Computed values

- O₁₂Sb₅Y₃ [I4̄3m]: HSE06 hybrid DFT calculated direct band gap 4.26 eV, calculated band gap with SOC 4.23 eV